Computed values

* 4H-BaRhO3: r2SCAN meta-GGA elongation of the equilibrium crystal shape 1.23, degree of flatness of the equilibrium particle shape 1, surface area fraction of the dominant form on the equilibrium crystal shape 43 %, weighted surface energy γ̄ (Wulff shape) 1.02 J/m2, energy of formation of a 5 nm nanocrystal -1.738 eV/atom, sphericity of the Wulff shape 0.94
* rhombohedral ordered Mg0.5Hg0.5Te (space group #160), Cu dopant on a Hg site: r2SCAN+rVV10, against HSE06's band edges acceptor ionisation energy (E_A − E_V) 0.15 eV, ionisation energy of the defect's deepest level with respect to the closer band edge 0.15 eV
* monoclinic SmBi3O6 (space group #14): HSE06 hybrid DFT (remark: 4f levels left out) theoretical band gap E_g 3.40 eV
* LaPO4 (space group P21/c): r2SCAN+U, at the ground state's structure estimated energy separation from the Ce³⁺ 5d state to the conduction band minimum 1.09 eV
* hexagonal CaLaAl (space group #194): r2SCAN meta-GGA net transport spin polarization along the majority-spin direction 0.00 %, lowest Drude plasma frequency in any crystal direction 0.67 eV, maximum directional plasma frequency ω_p,max 1.29 eV, ρλ product 161.8 10⁻¹⁶ Ω m², best-axis ρλ product 88.2 10⁻¹⁶ Ω m², worst-axis ρλ product 277.5 10⁻¹⁶ Ω m²
* monoclinic Na2ZnGeO4 (space group #7): HSE06 hybrid DFT ΔE_f -1.79 eV/atom
* rhombohedral Y3MoO6 (space group #148): r2SCAN+U net magnetic moment μ 0.00 μB per atom
* orthorhombic GdMg2Rh(010) (space group #63): r2SCAN meta-GGA specific surface energy 0.87 J/m2
* tetragonal Fe5GeB2 (space group #140): r2SCAN meta-GGA net magnetic moment μ 1.46 μB per atom
* K4GeSe4 (space group P-43n): r2SCAN+rVV10 bulk elastic modulus 22 GPa
* tetragonal HgAl2Te4 (space group #82): r2SCAN+rVV10 lowest antisite pair formation energy 0.39 eV
* LuMoO3 (space group Pnma): r2SCAN+U atomic volume 12.0 Å3/atom
* orthorhombic Ni5RhIn3Ge3 (space group #25): r2SCAN meta-GGA (remark: the magnetic order is undecided) net magnetic moment μ 0.06 μB per atom
* triclinic Ag2VO2(AsO4) (space group #2), (011) face: r2SCAN meta-GGA specific surface energy 0.29 J/m2
* hexagonal Ru2B3(10-13) (space group #194): DFT-LDA specific surface energy 3.33 J/m2
* monoclinic BaCr(PO4)2 (space group #12): r2SCAN+U elastic shear modulus 47 GPa, tensile modulus 116 GPa
* hexagonal BaSn3O4 (space group #190), Zn interstitial defect: the study of a defect (r2SCAN, against HSE06's band edges) defect formation energy E_f (E_F at midgap, most favorable chemical potentials) 2.14 eV, formation energy of the interstitial with the Fermi level at midgap, referenced to the pure element 1.67 eV
* monoclinic Ba2CdO3 (space group #15): r2SCAN for the defects, against the other code's G0W0 band edges p-type limit of E_F − E_V(G0W0) 0.94 eV, n-type pinning energy below the G0W0 conduction band minimum 0.41 eV
* smithsonite (ZnCO3) (space group R-3c): r2SCAN+rVV10 theoretical lowest direct bandgap 5.31 eV
* rhombohedral Al2(CN2)3 (space group #167): G0W0@r2SCAN theoretical QP gap at the G0W0 level 5.55 eV
* SrMg16Al12 (space group I-43m): r2SCAN meta-GGA mass density 2.27 g/cc, decomposition energy ΔE_d (compound minus competing phases) 19 meV atom⁻¹, atomisation energy per atom 2.53 eV/atom, electronic density of states at the Fermi level N(E_F) 0.34 per eV per atom
* rhombohedral MgSb2Te4 (space group #166): r2SCAN+rVV10 bulk elastic modulus 33 GPa
* cubic LiPtGa2 (space group #225): r2SCAN meta-GGA bulk elastic modulus 120 GPa
* orthorhombic EuNb8O14 (space group #55): r2SCAN meta-GGA bulk elastic modulus 192 GPa